First-principles data

Calculations on klockmannite CuSe (-1.6% (0001) biaxial strain) with DFT (PBEsol) yield a lattice constant a of 3.897 Å, a lattice constant c of 17.31 Å, a density of 6.237 g/cm³, a mean distance to the nearest neighbour of 2.320 Å, a shortest distance from Cu to its first shell of neighbours of 2.250 Å and a longest distance from Cu to its first shell of neighbours of 2.430 Å. As measured, unstrained CuSe (klockmannite (α), P63/mmc) has a density of 5.99 g/cm³. As measured, unstrained CuSe (klockmannite, approximately B18 type, P63/mmc) has a = 3.94, c = 17.25 Å (subcell; superstructure a'=12a).
Calculations on CuCo<sub>7</sub> in C2/m, #12 (+1% [001] uniaxial strain) with WC yield a theoretical band gap of 0.00 eV.
Calculations on Ta<sub>11</sub>MgSi<sub>8</sub> in P4/m, #83 with DFT (r2SCAN) yield a density of states within about 0.4 eV of the Fermi level of 0.334 states/eV per atom.
Calculations on Ni<sub>2</sub>FeMnP<sub>2</sub> in Pmn2<sub>1</sub>, #31 (-1% [100] uniaxial strain) with DFT (PBE) yield a longest distance from Mn to its first shell of neighbours of 2.377 Å and a mean transverse strain of 0.389 %.